Calculations on simple cubic Si with r2SCAN+rVV10 yield a DOS near E_F (about ±0.2 eV) of 0.393 states/eV per atom. With TM, we obtain for BaCrS₂ [P4/nmm] a DOS near E_F (about ±0.2 eV) of 0.144 states/eV per atom, a spin polarization near the Fermi level of 76.73 % and a largest atomic spin magnetic moment of 3.511 μ_B. Calculations on Mn₂Al [I4/mmm] (+0.5% (110) biaxial strain) with HSE06 yield a DOS near E_F (about ±0.2 eV) of 0.780 states/eV per atom, a mean Fermi speed of 3.197 10⁵ m/s, a strain energy per atom of 0.467 meV per atom and a mean biaxial stress (tension positive) of 1.894 GPa. With PBEsol, we obtain for Pd₃Au₃In₂ [Pmmm] (ε = -1.5% along [001], all other strain components zero) (remark: doubtful: the k-mesh, or the interpolation on it, may be too coarse) a DOS near E_F (about ±0.2 eV) of 0.369 states/eV per atom. With PBEsol, we obtain for Ru₃CoPtNi [P4mm] a DOS near E_F (about ±0.2 eV) of 1.351 states/eV per atom, a spin polarization near the Fermi level of -3.28 % and a largest atomic spin magnetic moment of 0.920 μ_B. With SCAN, we obtain for ordered Sn₀.₄Si₀.₂Ge₀.₄ [R3m] a DOS near E_F (about ±0.2 eV) of 0.091 states/eV per atom. With PBEsol, we obtain for MoRu₃ [Pmm2] (ε = +2% along [010], all other strain components zero) a DOS near E_F (about ±0.2 eV) of 0.930 states/eV per atom, a mean Fermi speed of 4.546 10⁵ m/s, a strain energy per atom of 10.33 meV per atom and a stress along the uniaxial loading direction (positive for tension) of 11.77 GPa. With PBEsol, we obtain for AuNiS2 [P2/c] a DOS near E_F (about ±0.2 eV) of 0.549 states/eV per atom, a Hill shear modulus of 32.89 GPa, a Hill-averaged Young's modulus of 89.75 GPa, a Poisson's ratio (Voigt–Reuss–Hill average) of 0.364, a longitudinal sound velocity v_l (polycrystalline) of 4.366 km/s and a speed of sound (shear waves, polycrystal) of 2.016 km/s. When unstrained MnTe2 (cubic, Pa-3) is measured, the ordered moment is 5 μB (for Mn, 4.2 K). Calculations on MnTe2 [R-3m] (-2.4% biaxial strain in the (0001) plane, other dimensions held) with rev-vdW-DF2 yield a DOS near E_F (about ±0.2 eV) of 0.707 states/eV per atom, a spin polarization near the Fermi level of -26.87 %, a largest atomic spin magnetic moment of 2.726 μ_B, a strain energy per atom of 7.974 meV per atom and a mean biaxial stress (tension positive) of -2.065 GPa. Calculations on KIn6 [Pm-3m] with r2SCAN+D3(BJ) yield a DOS near E_F (about ±0.2 eV) of 0.405 states/eV per atom. With PBEsol, we obtain for Zr₂PtCo [P2₁/m] (remark: doubtful) a DOS near E_F (about ±0.2 eV) of 0.762 states/eV per atom. With PBEsol, we obtain for VCr₂CoRh₄ [I4/mmm] (at 1.5 GPa) (remark: doubtful) a DOS near E_F (about ±0.2 eV) of 1.125 states/eV per atom, a spin polarization near the Fermi level of 26.23 % and a largest atomic spin magnetic moment of 1.383 μ_B. With PBEsol, we obtain for Ta₂Co₇ [C2/m] (remark: doubtful: it relaxed to a cell whose proportions differ from the given one's by over 8%) a DOS near E_F (about ±0.2 eV) of 1.335 states/eV per atom, a spin polarization near the Fermi level of -53.41 % and a largest atomic spin magnetic moment of 1.078 μ_B. With BEEF-vdW, we obtain for CuInSn₆ [R-3] (ε = -3.6% along [1-100], all other strain components zero) a DOS near E_F (about ±0.2 eV) of 0.504 states/eV per atom. Calculations on rock-salt CdSe with rSCAN yield a DOS near E_F (about ±0.2 eV) of 0.191 states/eV per atom and a mean Fermi speed of 3.148 10⁵ m/s. With r2SCAN+D3(BJ)-ATM, we obtain for NbSn2Se2S4 [C2/m] (-1.5% biaxial strain in the (001) plane) a DOS near E_F (about ±0.2 eV) of 0.215 states/eV per atom, a strain energy per atom of 3.045 meV per atom and a mean biaxial stress (tension positive) of -1.447 GPa.